Calculated properties

compound, symmetry, functional, density [g/cm^3], signed distance to the hull of all other phases (positive above) [meV atom⁻¹], cohesive energy (E_coh) [eV per atom], density of states at the Fermi level [per eV per atom]
hexagonal AlHTe, "P63/mmc, #194", r2SCAN+rVV10, 4.17, 123, 3.07, 0.02